DFT results

Compound, System, Method, Remark, ²⁷Al principal hyperfine constant Aii (smallest in magnitude) [MHz], Intermediate-magnitude principal value of the ²⁷Al hyperfine tensor [MHz], Principal ²⁷Al hyperfine coupling of largest magnitude [MHz]
corundum (Al₂O₃), "V(Al)–Hᵢ, charge 0, spin 1, about C1 symmetry, nucleus: Al with 6 O at 1.82 to 1.99 Å, 4.91 Å from the atom with the most spin", HSE06, the ground state is unsure; the isotropic part lacks core polarization, -9.98, -11.8, -11.8